- an interstitial N2 molecule in amorphous In-Ga-Zn oxide (In:Ga:Zn = 3:1:1), at a site beside a void where it rests at charge 0 as an N2 molecule, with N bonded to Zn at 2.47 Å, and N bonded to no metal, Fermi level at the conduction band minimum, against N2 gas: HSE06 (relaxed in HSE06) (remark: a learned potential made the glass; not checked against measurements; without dispersion; one site in one model) charged-state formation energy (q = 0) 1.55 eV
- Mo(cyclo[C(CHCH3)CHCHCHCH])(EtCp) adsorbed on Mo(110): optB88-vdW//rev-vdW-DF2 (remark: the same calculation in rev-vdW-DF2 missed its lab check) formation energy with Mo(s), CH₄(g) and H₂(g) as reference states 10.42 eV
- O interstitial in amorphous In-Ga-Zn-O (In:Ga:Zn = 1:4:1), at a site where it rests at charge 0 as a peroxide ion, with O bonded to Ga at 2.06 Å, In at 2.26 Å, Zn at 2.29 Å, and O bonded to Ga at 1.97 Å, In at 2.17 Å, Fermi level at the conduction band minimum, against ½O2: DD-PBE0 (remark: a learned potential made the glass; not checked against measurements, and a related check on crystals missed; one site in one model) charged-state formation energy (q = 0) 1.17 eV, charged-state formation energy (q = -2) -2.10 eV
- substitutional nitrogen impurity (N_O) in amorphous In-Ga-Zn-O of composition In:Ga:Zn = 10:1:1, fourfold O site in the pristine host with Zn at 2.03 Å and In at 2.13, 2.16 and 2.37 Å, E_F = E_C, ½N₂ and ½O₂ as references: HISS (remark: a learned potential made the glass; not checked against measurements, and a related check on crystals missed; one site in one model; includes a lasting rearrangement of the glass) charged-state formation energy (q = +1) 5.50 eV
- atomic Si adsorbed on Si-terminated ZrSi2(021) (axes c < a < b): RPBE//rev-vdW-DF2 (remark: the same calculation in rev-vdW-DF2 missed its lab check) E_form using SiH₄ gas and H₂ gas as references -0.23 eV
- SiHN(CH3)2 adsorbed on Co/Si-terminated CoSi(100): optB88-vdW//rev-vdW-DF2 (remark: the same calculation in rev-vdW-DF2 missed its lab check) ΔE_form (ref. CH₄(g), NH₃(g), SiH₄(g), H₂(g)) 0.18 eV
- interstitial O₂ in a-InGaZnO with In:Ga:Zn = 4:1:1, cavity-adjacent position occupied in the 0 charge state by spin-triplet O₂, both O atoms uncoordinated by metal, ε_F at the CBM, chemical potential taken from O₂ gas: r2SCAN meta-GGA (remark: a learned potential made the glass; not checked against measurements, and a related check on crystals missed; without dispersion; one site in one model) charged-state formation energy (q = 0) 0.82 eV, charged-state formation energy (q = -1) 0.38 eV, charged-state formation energy (q = -2) -0.23 eV
- Cl on O's site in amorphous InGaZnO4 of low density (5.53 g/cm³), at an O site originally bonded to Ga at 1.86 Å, Zn at 1.94 Å, In at 2.32 Å, In at 2.40 Å, Fermi level at the conduction band minimum, against ½Cl2 and ½O2: HSE06 (relaxed in HSE06) (remark: a learned potential made the glass; not checked against measurements; one site in one model; a lower form of another sort isn't counted) charged-state formation energy (q = +1) 2.17 eV
- Mo(N(CH3)2)3 adsorbed on Si-terminated hexagonal MoSi2(10-11): rev-vdW-DF2 (remark: this method missed its lab check) formation energy ΔE_f with respect to solid molybdenum and gaseous CH₄, NH₃ and H₂ 4.40 eV
- near-interfacial V_O in an amorphous Al₂O₃/InGa₃Zn₂O₈ bilayer, both layers amorphous, mixed Ga/Zn coordination (2 Ga, 2 Zn), 5.0 Å inside a-InGa₃Zn₂O₈ from interface 1, E_F at the top of the a-InGa₃Zn₂O₈ valence band, μ set by molecular O₂: HISS (remark: one site in one model; includes a wider rearrangement of the stack; not checked against measurements) ΔH_f (q = +1) 0.97 eV, ΔH_f (q = 0) 3.61 eV
- adsorbed CHCHCHCHCHCC on Cu(111): r2SCAN+rVV10//rev-vdW-DF2 (remark: the same calculation in rev-vdW-DF2 missed its lab check) E_form using CH₄ gas and H₂ gas as references 10.78 eV
- CH3CH(CH3)NCHCNC(CH3)CH3 adsorbed on Si-terminated NiSi2(111): RPBE//rev-vdW-DF2 (remark: the same calculation in rev-vdW-DF2 missed its lab check) ΔE_form with CH₄, NH₃ and H₂ gases as the energy reference 10.19 eV
- SiH₃ on Si-precovered Ir(111) (7.8 Si/nm²), in-plane cell area 1.03 nm²: optB88-vdW//rev-vdW-DF2 (remark: the same calculation in rev-vdW-DF2 missed its lab check on clean surfaces) E_form using SiH₄ gas and H₂ gas as references -0.76 eV
- CHNH adsorbed on Si/Ti-terminated C54-TiSi2(131) (axes a < b < c): r2SCAN+rVV10//rev-vdW-DF2 (remark: the same calculation in rev-vdW-DF2 missed its lab check) ΔE_form with CH₄, NH₃ and H₂ gases as the energy reference 0.67 eV
- adsorbed Co(CO)₃ on Co(0001): r2SCAN+rVV10//rev-vdW-DF2 (remark: the same calculation in rev-vdW-DF2 missed its lab check; a ligand is bound by another atom than usual) formation energy ΔE_f with respect to solid cobalt and gaseous CH₄, H₂O and H₂ 4.83 eV
- adsorbed WI on W(110): optB88-vdW//rev-vdW-DF2 (remark: the same calculation in rev-vdW-DF2 missed its lab check; a pose with a barely broken bond is lower; some starts fell apart, so it may be short-lived) formation energy with W(s), HI(g) and H₂(g) as reference states -0.84 eV